DFT results

gallium aluminum oxide (GaAl3O6) [R3] by r2SCAN → magnetic moment per atom 0.00 μ_B/atom
Suzuki-type MgLi6Br8 [Fm-3m] by r2SCAN → magnetic moment per atom 0.00 μ_B/atom
KCO2(NO3) [P1] by r2SCAN → magnetic moment per atom 0.00 μ_B/atom
HfGeSi [Cmcm] by r2SCAN → magnetic moment per atom 0.00 μ_B/atom
Ca2GeO4 [Pnma] by HSE06 → magnetic moment per atom 0.00 μ_B/atom
lithium indium iodide (LiInI2) [P63/mmc] by r²SCAN+rVV10 → magnetic moment per atom 0.00 μ_B/atom
osmium aluminum silicide (Os2Al2Si) [I4/mmm] by r2SCAN → magnetic moment per atom 0.00 μ_B/atom
lithium yttrium fluoride (Li3YF6) [Pmn21] by r2SCAN → magnetic moment per atom 0.00 μ_B/atom
TiLi3O3F [Pmn21] by r2SCAN → magnetic moment per atom 0.00 μ_B/atom
AlGaBa2H9F [R3] by r2SCAN → magnetic moment per atom 0.00 μ_B/atom
RbAgClF2 [I4/mcm] by r²SCAN+rVV10 → magnetic moment per atom 0.00 μ_B/atom
KTa2S4 [Pmm2] by r²SCAN+rVV10 → magnetic moment per atom 0.00 μ_B/atom
Hg-Cd compound HgCd [P6/mmm] by r²SCAN+rVV10 → magnetic moment per atom 0.00 μ_B/atom
cesium lithium yttrium fluoride (Cs2LiYF6) [Fm-3m] by HSE06 → magnetic moment per atom 0.00 μ_B/atom
calcium lead iodide (CaPbI4) [Pmma] by optB86b-vdW → magnetic moment per atom 0.00 μ_B/atom
Na2SbAsF12 [R-3] by r2SCAN → magnetic moment per atom 0.00 μ_B/atom
double perovskite Ba2NaIO6 by r2SCAN → magnetic moment per atom 0.00 μ_B/atom
KNaB2C2N2H6 [P-3m1] by HSE06 → magnetic moment per atom 0.00 μ_B/atom
dysprosium bismuth oxide (DyBiO3) [R3c] by r2SCAN (remark: 4f moments left out) → magnetic moment per atom 0.00 μ_B/atom
NaGeP [R3m] by r2SCAN → magnetic moment per atom 0.00 μ_B/atom
lanthanum gold arsenide (LaAuAs2) [P21/m] by r2SCAN → magnetic moment per atom 0.00 μ_B/atom
K2Be(CO3)2 [C2] by r2SCAN → magnetic moment per atom 0.00 μ_B/atom
LaSeBr [Pca21] by r²SCAN+rVV10 → magnetic moment per atom 0.00 μ_B/atom
indium phosphide (InP3) [R-3m] by r²SCAN+rVV10 → magnetic moment per atom 0.00 μ_B/atom